Computed values

r2SCAN+rVV10 gives amorphous C:H (89 at.% C and 11 at.% H, 2.505 g/cm3) (remark: a learned potential made the glass; this method failed its lab check; its conductivities tend to be low) a thermal conductivity at 600 K from Allen-Feldman theory of 2.85 W/m-K.